Computed values

Q: What does r2SCAN ΔSCF on r2SCAN+rVV10 geometries give for a surface O atom (bonded to H and Si, and to Hf of the adsorbate; 0.1 Å above the adsorbate-free surface's top heavy atom) beside the adsorbed product of the step Ge-O-H* + Hf(NMe2)4 → Ge-O-Hf(NMe2)3* + HNMe2 (earlier: GeCl4 binds at O-H and loses Cl as HCl, then H2O replaces the grafted group's Cl with OH, releasing HCl (three times)) on α-cristobalite SiO2(101) slab with single (Q3) silanols at a coverage of 4.9 nm⁻² (adsorbed at an areal density of 0.61/nm²) (remark: its lab check passed, but had no case like this; the product may have lower forms)?
A: The O 1s core-level binding energy (CLBE, from the surface's pre-adsorption vacuum level, aligned to one measured peak) is 538.92 eV, the XPS chemical shift of O 1s from the substrate component is 0.95 eV, the O 1s initial-state shift vs. the substrate line is 0.87 eV and the O 1s final-state shift vs. the substrate line is 0.08 eV.

Q: What does transition-state theory on ωB97M-V//r2SCAN+rVV10 give for the reaction aniline → NHPh* + H* (by N-H scission, opening one of the surface's Si-N bonds) on (0001)-oriented β-Si3N4 surface exposing 6.0 Si-H sites/nm² and 6.0 NH sites/nm² (1.50 nm² slab cell, gas phase at 10 Pa) (remark: r2SCAN+rVV10 missed its lab check on sticking probabilities; the product can fall back, so it assumes a further step that takes 1 s; with estimated vibrations)?
A: The log10(net TOF / s⁻¹) at 150 °C, without competing reactions is -26.4, the log10(net TOF / s⁻¹) at 250 °C, without competing reactions is -24.0, the log10(net TOF / s⁻¹) at 350 °C, without competing reactions is -22.3 and the log10(net TOF / s⁻¹) at 450 °C, without competing reactions is -21.1.

Task: estimate the HSE06 on r2SCAN geometries result for a Ga atom (neighbours O at 1.87, 1.87, 1.98 and 2.12 Å; H at 1.73 Å; nearest metal Zn at 3.02 Å; 1.63 Å from the defect) at an O vacancy holding two H (charge +2; as one H on metal and a hydroxyl; the missing O was bonded to 3 Ga; nearest metals Ga at 1.6 Å, Ga at 2.0 Å, Ga at 2.3 Å, Zn at 3.1 Å and Ga at 3.2 Å) in amorphous gallium-zinc oxide (2:1 Ga:Zn) (remark: such values missed their lab check; a learned potential made the glass).
Answer: nuclear quadrupole coupling constant C_Q of ⁷¹Ga 12.7 MHz and quadrupole asymmetry parameter η 0.69

Q: What does rev-vdW-DF2 give for the reaction MoH2Cp2* → MoHCp2* + H* on Si-terminated tetragonal MoSi2(112) precovered with 15.7 Si per nm² (slab cell with a surface area of 1.65 nm²) (remark: this method missed its lab check on clean surfaces' barriers; the barrier may be far too high, as the path may not begin at the reactant's lowest pose; the search may have missed a lower arrangement of the layer; the layer is metastable)?
A: The apparent activation barrier, referenced to the gas-phase reactant is -0.58 eV.

Q: What does RPBE on rescaled r2SCAN geometries give for an unsupported 1.05-nm-thick nanosheet with (110) faces, made of rhodium aluminide (RhAl) [#221] (5 monolayers) (remark: not checked against measurements)?
A: The energy ΔE above the bulk crystalline phase (T = 0 K) is 0.264 eV/atom and the (E − E_bulk)/A at 0 K (A the nominal surface area) is 1.64 J/m².

Q: What does GGA-PBEsol give for h-BN-like GaN with 25% Y substitution on the cation sublattice, layers constrained to be planar (fully relaxed Ga36Y12N48 supercell, one special quasi-random structure) (remark: not checked against measurements)?
A: The lattice constant a is 3.484 Å and the c-axis lattice parameter is 4.743 Å.

Q: What does LAK on r2SCAN geometries give for an O atom (bonded to 1 In, 1 Ga and 1 Zn at 1.82 to 2.11 Å) in amorphous In-Ga-Zn-O (In:Ga:Zn = 4:2:3) (melt-quench model no. 5, without defects) (remark: such values missed their lab check; a learned potential made the glass)?
A: The ¹⁷O quadrupolar coupling constant C_Q is 5.73 MHz.

Q: What does PBE0-D3(BJ)/SMD//B3LYP-D4 give for the aqueous cleavage of the Si-Ge bond of SiH(GeH3)F-GeH3 (a cluster model of SiGe) by F⁻ (3 further explicit waters, etchant at 1 mol/L, associative path) (remark: this method missed its lab check)?
A: The Gibbs free energy of the reactant complex relative to the separated reactants at 25 °C is 35.0 kJ mol⁻¹, the ΔG(INT1, adduct) at 25 °C relative to separated reactants is 9.5 kJ mol⁻¹, the Gibbs free energy of TS2 (Si–Ge bond cleavage) relative to the separated reactants at 25 °C is 51.6 kJ mol⁻¹, the free energy of intermediate 2, with the bond cleaved and a new group on the centre, relative to the isolated reactants at 25 °C is 46.7 kJ mol⁻¹, the free energy of the third intermediate, with the bond cleaved and a new group attached to the centre, with respect to the isolated reactants at 25 °C is 44.4 kJ mol⁻¹ and the Gibbs free energy change at 25 °C from the separated reactants to transition state 4 (H-transfer step) is 42.9 kJ mol⁻¹.